Computed values

* Si5Ge3 (space group P-43m): DFT (r2SCAN) density ρ 3.539 g/cc, avg. NN distance r<sub>NN</sub> 2.378 Å, a-axis length 5.519 Å, mean interatomic distance between germanium and its 4 nearest neighbouring atoms 2.398 Å, mean interatomic distance between silicon and its 4 nearest neighbouring atoms 2.385 Å
* NiCuPb<sub>2</sub> (space group #164): DFT (r2SCAN) density ρ 11.38 g/cc, avg. NN distance r<sub>NN</sub> 2.650 Å, a-axis length 4.174 Å, cell length c 5.189 Å, mean bond length between the Pb site and its 6 nearest neighbours 2.737 Å
* Al<sub>3</sub>In<sub>3</sub>P<sub>4</sub>As<sub>2</sub> (space group #156): DFT (r2SCAN) density ρ 4.061 g/cc, avg. NN distance r<sub>NN</sub> 2.447 Å, a-axis length 4.064 Å, cell length c 19.98 Å, mean bond length between the In site and its 4 nearest neighbours 2.547 Å
* MnCu4In (space group F-43m), +2% uniaxial strain along [110]: DFT (r2SCAN) density ρ 8.458 g/cc, avg. NN distance r<sub>NN</sub> 2.568 Å, distance from indium to the closest atom in its first coordination shell 2.843 Å, longest In bond length in the first coordination shell 3.016 Å, average strain perpendicular to the loading direction -0.609 %
* LiTiRhSn (space group #216): DFT (r2SCAN) density ρ 7.473 g/cc, avg. NN distance r<sub>NN</sub> 2.712 Å, a-axis length 6.263 Å, mean bond length between the Sn site and its 8 nearest neighbours 2.712 Å
* Cd3Mn3Se4Te2 (space group P3m1): DFT (r2SCAN) (remark: not the ground state) density ρ 5.062 g/cc, avg. NN distance r<sub>NN</sub> 2.608 Å, a-axis length 4.366 Å, cell length c 21.32 Å, mean bond length between the Cd site and its 4 nearest neighbours 2.696 Å
* AuCuSn (space group #139): DFT-PBEsol density ρ 11.84 g/cc, avg. NN distance r<sub>NN</sub> 2.667 Å, a-axis length 4.079 Å, cell length c 12.79 Å, mean bond length between the Au site and its 9 nearest neighbours 2.764 Å
* Co<sub>2</sub>Pd<sub>3</sub>Pt<sub>3</sub> (space group #69): DFT (r2SCAN) density ρ 14.79 g/cc, avg. NN distance r<sub>NN</sub> 2.727 Å, a-axis length 7.713 Å, cell length b 7.714 Å, cell length c 7.716 Å, mean interatomic distance between platinum and its 12 nearest neighbouring atoms 2.727 Å
* Pb<sub>2</sub>Zn<sub>2</sub>S<sub>3</sub>Te (space group #160): DFT (r2SCAN) density ρ 5.718 g/cc, avg. NN distance r<sub>NN</sub> 2.575 Å, a-axis length 3.986 Å, cell length c 48.70 Å, mean bond length between the Pb site and its 4 nearest neighbours 2.993 Å
* ZrTa<sub>2</sub>W (space group #123): DFT-PBEsol density ρ 14.60 g/cc, avg. NN distance r<sub>NN</sub> 2.817 Å, a-axis length 3.236 Å, cell length c 6.919 Å, mean bond length between the Ta site and its 13 nearest neighbours 3.001 Å
* 2H-VTe2 (space group P63/mmc): r²SCAN+rVV10 density ρ 6.472 g/cc, avg. NN distance r<sub>NN</sub> 2.709 Å, a-axis length 3.608 Å, cell length c 13.93 Å, mean bond length between the V site and its 6 nearest neighbours 2.709 Å
* K<sub>2</sub>CdGeS<sub>4</sub> (space group #5): DFT (r2SCAN) density ρ 3.014 g/cc, avg. NN distance r<sub>NN</sub> 2.502 Å, a-axis length 9.846 Å, cell length b 8.392 Å, cell length c 7.168 Å, conventional unit cell angle β 133.2 degrees